DFT results

1. bare RuAl(110), Ru atom (in C10H9Ru; bonded to 8 C, and to 2 Al and 2 Ru of the surface) of reacted RuCp2 (split into C10H9Ru (on Al and Ru) and H (on Ru)), coverage 1.00 per nm²: r2SCAN ΔSCF on r2SCAN+rVV10 geometries (remark: its lab check passed, but had no case like this; its calibration, in a metal, may not carry over; other products may be lower; less sure for a transition metal in a compound) core-level Ru 3d5/2 binding energy (from the Fermi level, calibrated to one measured line) 280.06 eV
2. Ru(0001)-(2×2) with 0.25 ML of O in hcp sites, surface Ru atom (bonded to 9 Ru, and to F of the adsorbate; 1.2 Å below the adsorbate-free surface's top heavy atom; one of 3 alike) beside reacted CF (split into CO (with O from the slab, on Ru) and F (on Ru)), at a coverage of 0.99/nm²: r2SCAN ΔSCF on r2SCAN+rVV10 geometries (remark: its lab check passed, but had no case like this; other products may be lower) core-level Ru 3d5/2 binding energy (from the Fermi level, calibrated to one measured line) 279.86 eV, core-level Ru 3d5/2 binding-energy shift (relative to the substrate's own line) -0.14 eV, initial-state part of the Ru 3d5/2 shift (relative to the substrate's own line) -0.09 eV, final-state (screening) part of the Ru 3d5/2 shift (relative to the substrate's own line) -0.05 eV